Computed values

crystal & case & method & remark & result \\
\hline
amorphous In-Zn-O with In:Zn = 2:1 & O atom (bonded to 2 In and 1 Zn at 1.92 to 2.09 Å), quenched, defect-free, sample ID 4 & r²SCAN with semicore states & such values missed their lab check; a learned potential made the glass & quadrupole coupling C_Q of ¹⁷O 5.28 MHz \\
amorphous In-Ga-Zn-O (In:Ga:Zn = 2:3:1) & O atom (bonded to 1 In and 3 Ga; 3.41 Å from the defect) at an O vacancy (charge +2; the missing O was bonded to 1 In and 2 Ga; nearest metals Ga at 1.9 Å, Ga at 2.3 Å, In at 2.5 Å, In at 3.0 Å and Ga at 3.2 Å) & DFT (r2SCAN) & such values missed their lab check; a learned potential made the glass & quadrupole coupling C_Q of ¹⁷O 3.85 MHz; field-gradient asymmetry η 0.44 \\
amorphous In-Ga-Zn-O (In:Ga:Zn = 1:1:4) & O atom (bonded to 2 In and 2 Zn; 3.83 Å from the defect) at an O vacancy (charge +2; the missing O was bonded to 1 In, 1 Ga and 2 Zn; nearest metals Zn at 2.1 Å, Zn at 2.3 Å, Ga at 2.3 Å, In at 2.6 Å and Ga at 2.9 Å) & DFT (r2SCAN) & such values missed their lab check; a learned potential made the glass & quadrupole coupling C_Q of ¹⁷O -2.10 MHz; field-gradient asymmetry η 0.30 \\
amorphous In-Ga oxide (In:Ga = 2:1) & O atom (bonded to 2 In and 1 Ga; 3.97 Å from the defect) at an O vacancy (charge 0; the missing O was bonded to 4 In; nearest metals In at 1.8 Å, In at 2.1 Å, In at 2.3 Å, In at 2.7 Å and Ga at 3.7 Å) & HSE06 on r²SCAN geometries & such values missed their lab check; a learned potential made the glass & quadrupole coupling C_Q of ¹⁷O 5.43 MHz \\
am-Ga$_2$O$_3$ & O atom (bonded to 3 Ga; 3.97 Å from the defect) at interstitial H (charge -1; as H on metal; nearest metals Ga at 1.6 Å, Ga at 2.0 Å, Ga at 2.7 Å, Ga at 2.9 Å and Ga at 2.9 Å) & DFT (r2SCAN) & such values missed their lab check; a learned potential made the glass; usually not the lowest form at this charge & quadrupole coupling C_Q of ¹⁷O 5.63 MHz; field-gradient asymmetry η 0.36 \\
amorphous In-Ga-Zn oxide (In:Ga:Zn = 1:3:6) & O atom (bonded to 1 Ga and 2 Zn; 3.36 Å from the defect) at an O vacancy holding one H (charge -1; as H on metal; the missing O was bonded to 1 Ga and 3 Zn; nearest metals Zn at 1.9 Å, Zn at 2.0 Å, Ga at 2.1 Å, Zn at 2.7 Å and Ga at 2.8 Å) & HSE06 on r²SCAN geometries & such values missed their lab check; a learned potential made the glass; metals trap two of the electrons, and in HSE06 such forms are almost never as stable as charge +1 & quadrupole coupling C_Q of ¹⁷O 5.03 MHz \\
amorphous In-Ga-O with In:Ga = 1:2 & O atom (bonded to 1 In and 2 Ga at 1.79 to 2.12 Å), quenched, defect-free, sample ID 7 & LAK on r²SCAN geometries & such values missed their lab check; a learned potential made the glass & quadrupole coupling C_Q of ¹⁷O 4.58 MHz \\
amorphous In-Ga-Zn-O (In:Ga:Zn = 2:1:3) & O atom (bonded to 1 In and 2 Ga; 3.11 Å from the defect) at interstitial H (charge +1; as a hydroxyl; nearest metals Ga at 2.4 Å, Zn at 2.6 Å, Zn at 2.7 Å, In at 2.7 Å and Ga at 3.0 Å) & LAK on r²SCAN geometries & such values missed their lab check; a learned potential made the glass & quadrupole coupling C_Q of ¹⁷O 4.60 MHz \\